Simulation summary

crystal; symmetry; system; method; remark; result; lab value
CdAsSe3; R-3; -; r2SCAN+D3(BJ); -; E_f -0.30 eV atom⁻¹; -
Nb3Ta3AsP5; Cm; -; MACE-MPA-0 (machine-learned potential); -; E_f -0.86 eV atom⁻¹; -
NiPdGeSi(010); Pmn21; d_slab = 11.5 Å; r²SCAN; -; DOS near EF (about ±0.2 eV) 0.519 states/eV per atom; -
Al7AsSb6; R3m; neutral Al vacancy (site 3 of 7), 42-atom cell; PBEsol; doubtful: it relaxed to a cell whose proportions differ from the given one's by over 8%; "total spin magnetic moment of the cell 1 μB; maximum local spin moment 0.091 μB"; -
Al2InScN4; I-4; zirconium-for-scandium substitution (Zr_{Sc}), sublattice concentration 1/4; PBEsol; -; "a 4.703 Å; unit-cell parameter c 9.104 Å; ⟨dNN⟩ (dopant site, 4-fold coordination) 2.083 Å; volume change per atom 1.140 %"; -
CsLaCdN2; Cmc21; (100) surface, 7.4 Å film; PBEsol; -; "mean nearest-neighbour distance 2.381 Å; vertical distance between the film's topmost and bottommost nuclei 6.787 Å; minimum interatomic distance 2.108 Å"; -
WC-type NbN(11-20); -; d_slab = 5.9 Å; PBE; doubtful: it includes the strain energy of another functional's geometry; surface energy 2.92 J/m²; -
SnSi2Ge3(100); Pmn21; 8.2 Å thick hydrogen-passivated film; HSE06@PBE; -; computed smallest direct gap 1.883 eV; -
Re2Zr; P63/mmc; -; PET-OMat-S (machine-learned potential); -; E_f -0.38 eV atom⁻¹; -
Na3Li3Cl4I2; P2/m; -; HSE06@PBE; -; "computed largest Eg near the Fermi energy 3.970 eV; computed energy of the lowest unoccupied state relative to the highest occupied state 3.970 eV"; -
Cu3PTe4; I-42m; cadmium-for-copper substitution (Cd_{Cu}) (site 1 of 2), sublattice concentration 1/12; r²SCAN; -; DOS near EF (about ±0.4 eV) 0.263 states/eV per atom; -
Sn4Ni3(001); C2/m; d_slab = 5.0 Å; PBE; -; DOS near EF (about ±0.2 eV) 0.690 states/eV per atom; -
ordered HfGa0.5Al0.5; Cmmm; -; PBE; -; DOS near EF (about ±0.4 eV) 0.692 states/eV per atom; -
GeSb2Te4(10-11); R-3m; d_slab = 7.3 Å; PBEsol; -; "mean nearest-neighbour distance 2.821 Å; vertical distance between the film's topmost and bottommost nuclei 7.391 Å; minimum interatomic distance 2.714 Å"; -
MoZrN2; P-6m2; -; SevenNet-0 (machine-learned potential); -; mean atomic volume 13.1 Å³ per atom; -
CuIr2(101); I4/mcm; d_slab = 3.5 Å; PW91; -; work function 4.66 eV; -
PbSi4C5; I-4; neutral Si interstitial, 30-atom cell; PBEsol; -; computed largest Eg near the Fermi energy 0.312 eV; -
LiCo3O6; C2/m; neutral Co vacancy (site 1 of 2), 30-atom cell, from the pure elements; PBEsol; doubtful; formation energy E_f 4.12 eV; -
GaIn2P3; P3m1; lead-for-indium substitution (Pb_{In}) (site 2 of 2), sublattice concentration 1/8; BLYP+D3; doubtful: it includes the strain energy of another functional's geometry; energy of substitution 1.21 eV; -
MgLi2C2O6; P-1; -; r2SCAN+rVV10; -; me* 1.74 m_0; -
Ba3N; P63/mcm; hafnium-for-barium substitution (Hf_{Ba}), sublattice concentration 1/18; vdW-DF-C09; doubtful: it includes the strain energy of another functional's geometry; energy of substitution -0.20 eV; -
Zn2HgMg2Te5; R3m; -; PET-OMat-S (machine-learned potential); without LO-TO splitting; highest-frequency Γ mode without LO–TO splitting 273 cm⁻¹; -
zincblende ZnTe; -; -; HSE06@PBE; -; computed band gap Eg 2.41 eV; band gap 2.28 eV (zincblende, 300 K)
ordered WGe0.75Si1.25; Amm2; neutral tungsten vacancy (V_{W}) (next to 6 Ge and 4 Si), calculated in a cell of 24 atoms; PBEsol; -; DOS near EF (about ±0.4 eV) 0.241 states/eV per atom; -